First-principles data

| Compound | Space group | Case | Functional | Remark | Result |
|---|---|---|---|---|---|
| Al/Al(111), single adatom at a B-type step with alternating Al and Bi edge atoms | - | - | r2SCAN+rVV10 | this method missed its lab check on metal adatoms; the added element's arrangement is assumed; one such structure, met by chance | adsorption energy from the free atom, once it has entered or rearranged the surface -4.284 eV |
| gas-phase abstraction Sc(Me-amd)3 + OH → Sc(CH3NC(CH2)NCH3)(Me-amd)2 + H2O | - | Me-amd: N,N'-dimethylacetamidinate | PBE0-D3(BJ)//ωB97X-D3(BJ) | the same calculation in ωB97M-V missed its lab check on transition metals' reaction enthalpies | reaction enthalpy at 298 K -88.8 kJ/mol |
| elementary step cyclo[CH₂CH₂CHCHCH₂CHCHCH]* → cyclo[CH₂CHCHCH₂CHCHCHCH]* + H* on the Rh(100) surface | - | - | rev-vdW-DF2 | not checked against measurements | reaction energy (each species adsorbed separately) -0.61 eV |
| TiTaN2 | I41/amd | Cr migration by the interstitial mechanism, an ordered alloy | DFT-r2SCAN | not checked against measurements | migration barrier (along [100]) 0.98 eV; migration barrier (in all three dimensions) 1.03 eV; solution energy at the highest saddle (against bulk Cr) 7.11 eV |